First-principles data

BiInO₃(100) [Pna2₁] with an In(101) [I4/mmm] overlayer by r2SCAN+rVV10 (remark: this method failed a lab check: work of separation) => separation work 0.849 J/m²
P4/nmm CaHI(001) on I-4 Cu2ZnSnS4(001) by r2SCAN+rVV10 => separation work 0.340 J/m², shortest film–substrate distance 3.18 angstrom, interface dipole -0.612 eV
Ti₅Se₄(110) [I4/m] with a Mg(0001) [P6₃/mmc] overlayer by r2SCAN+rVV10 => separation work 0.815 J/m², shortest film–substrate distance 2.85 angstrom, contact potential Vc 0.236 eV
CaCl₂(010) [Pnnm] with an AlP(100) [F4̄3m] overlayer by r2SCAN+rVV10 => separation work 0.967 J/m², shortest film–substrate distance 2.20 angstrom, interface dipole 0.571 eV
HfSe₃(001) [P2₁/m] with an IrGe(011) [Pnma] overlayer by r2SCAN+rVV10 (remark: this method failed a lab check: work of separation) => separation work 0.830 J/m²
Fm-3m Al(111) on I4/mcm W5Si3(110) by r2SCAN+rVV10 => separation work 3.45 J/m², shortest film–substrate distance 2.61 angstrom, contact potential Vc -0.648 eV
RbF(100) [Fm3̄m] with a BaO(100) [Fm3̄m] overlayer by r2SCAN+rVV10 => separation work 0.713 J/m², shortest film–substrate distance 2.79 angstrom, interface dipole 0.720 eV
ScAuSn(100) [F4̄3m] with an AuSn(101̄1) [P6₃/mmc] overlayer by r2SCAN+rVV10 (remark: this method failed a lab check: work of separation) => separation work 2.04 J/m²
P6/mmm SrPd5(0001) on Fm-3m Ir2P(100) by r2SCAN+rVV10 => separation work 4.05 J/m², shortest film–substrate distance 2.63 angstrom, contact potential Vc -0.216 eV
V₂AlC(0001) [P6₃/mmc] with a HfSi₂(010) [Cmcm] overlayer by r2SCAN+rVV10 => separation work 5.44 J/m², shortest film–substrate distance 2.47 angstrom, contact potential Vc 0.471 eV
FePt(100) [P4/mmm] with a ZrSiS(001) [P4/nmm] overlayer by r2SCAN+rVV10 => separation work 2.09 J/m², shortest film–substrate distance 2.31 angstrom, contact potential Vc 0.109 eV
Si(110) [Fd3̄m] with a NaHF₂(112̄0) [R3̄m] overlayer, lattice match 3 by r2SCAN+rVV10 => separation work 0.558 J/m², shortest film–substrate distance 1.74 angstrom, interface dipole -2.02 eV
Ti₅Si₃(101̄0) [P6₃/mcm] with a Sn(100) [I4₁/amd] overlayer, lattice match 4 by r2SCAN+rVV10 => separation work 3.00 J/m², shortest film–substrate distance 2.73 angstrom, contact potential Vc 0.457 eV
AgAlS₂(101) [I4̄2d] with a NiAl(110) [Pm3̄m] overlayer by r2SCAN+rVV10 (remark: this method failed a lab check: work of separation) => separation work 1.44 J/m²
Cu(100) [Fm3̄m] with a Ti₆Ge₅(010) [Ibam] overlayer by r2SCAN+rVV10 => separation work 2.91 J/m², shortest film–substrate distance 2.44 angstrom, contact potential Vc -0.611 eV
YSb(100) [Fm3̄m] with a BaAg₅(101̄0) [P6/mmm] overlayer by r2SCAN+rVV10 => separation work 1.09 J/m², shortest film–substrate distance 2.64 angstrom, contact potential Vc 0.0573 eV
BeS(110) [F4̄3m] with a CsCl(110) [Pm3̄m] overlayer by r2SCAN+rVV10 => separation work 0.375 J/m², shortest film–substrate distance 2.07 angstrom, interface dipole -2.17 eV
Ia-3 Dy2O3(110) on F-43m InP(110) by r2SCAN+rVV10 => separation work 0.763 J/m², shortest film–substrate distance 2.15 angstrom, interface dipole -1.72 eV
CuInSe₂(110) [I4̄2d] with a SrTiO₃(100) [Pm3̄m] overlayer by r2SCAN+rVV10 => separation work 0.675 J/m², shortest film–substrate distance 2.12 angstrom, interface dipole -2.84 eV
P63mc BeO(10-10) on Fm-3m SrO(100) by r2SCAN+rVV10 => separation work 0.801 J/m², shortest film–substrate distance 1.64 angstrom, interface dipole 2.29 eV
F-43m HoNiSb(110) on Fd-3m Si(110) by r2SCAN+rVV10 => separation work 2.24 J/m², shortest film–substrate distance 2.28 angstrom, interface dipole -1.35 eV
Ru(0001) [P6₃/mmc] with an YB₄(100) [P4/mbm] overlayer by r2SCAN+rVV10 => separation work 3.16 J/m², shortest film–substrate distance 2.21 angstrom, contact potential Vc -1.39 eV
ZrO₂(100) [P4₂/nmc] with an IrO₂(100) [P4₂/mnm] overlayer by r2SCAN+rVV10 (remark: this method failed a lab check: work of separation) => separation work 2.16 J/m²
InGaP₂(100) [P4̄m2] [zincblende (110)] with a NaBr(100) [Fm3̄m] overlayer by r2SCAN+rVV10 => separation work 0.238 J/m², shortest film–substrate distance 3.01 angstrom, interface dipole -0.513 eV
Sn(100) [I4₁/amd] with a PtSn(101̄0) [P6₃/mmc] overlayer, lattice match 3 by r2SCAN+rVV10 => separation work 1.42 J/m², shortest film–substrate distance 2.72 angstrom, contact potential Vc 0.444 eV
BaTiO₃(110) [P4mm] with a La₂O₃(110) [Ia3̄] overlayer by r2SCAN+rVV10 => separation work 1.62 J/m², shortest film–substrate distance 1.90 angstrom, interface dipole -2.03 eV
HoRh(110) [Pm3̄m] with a Zr(101̄1) [P6₃/mmc] overlayer by r2SCAN+rVV10 => separation work 3.07 J/m², shortest film–substrate distance 2.54 angstrom, contact potential Vc -0.0134 eV
AlGa₃N₄(010) [Cm] [wurtzite (11-20)] with an Au(100) [Fm3̄m] overlayer by r2SCAN+rVV10 (remark: this method failed a lab check: work of separation) => separation work 1.49 J/m²
Ti(101̄1) [P6₃/mmc] with an YPt₂(110) [Fd3̄m] overlayer by r2SCAN+rVV10 => separation work 4.42 J/m², shortest film–substrate distance 2.43 angstrom, contact potential Vc 0.541 eV
Sr₃GaN₃(0001) [P6₃/m] with a C(0001) [P6₃/mmc] overlayer by r2SCAN+rVV10 (remark: this method failed a lab check: work of separation) => separation work 0.417 J/m²
AgInO₂(011̄2) [R3̄m] with an Ar(111) [Fm3̄m] overlayer, lattice match 3 by r2SCAN+rVV10 => separation work 0.207 J/m², shortest film–substrate distance 3.23 angstrom, interface dipole -0.374 eV
CuMnAs(001) [P4/nmm] with an YbIn(100) [Pm3̄m] overlayer by r2SCAN+rVV10 => separation work 2.85 J/m², shortest film–substrate distance 2.66 angstrom, contact potential Vc -0.573 eV